Computed values

We ran r2SCAN on Au at the Σ13 (431)[-111] symmetric tilt grain boundary in bcc Mo (segregation site: most open Mo, boundary area per solute atom = 1.01 nm²) (remark: this method missed its lab check) and found that its energy change on moving the solute from a substitutional site in bulk Mo to the segregation site is -0.79 eV.

We ran r2SCAN on Ge at the coincidence interface of Mo(110) with β-Si3N4(0001) (substituting for Mo 1.2 Å from the interface plane, one solute atom per 1.05 nm², matched at 15:2 surface cells, rotated by 19.5°, Si3N4 strained by 3.6% and 1.5%) (remark: not checked against measurements; an idealized interface, with no sites tried inside the Si3N4) and found that its energy change on moving the solute from a substitutional site in bulk Mo to the segregation site is -0.65 eV.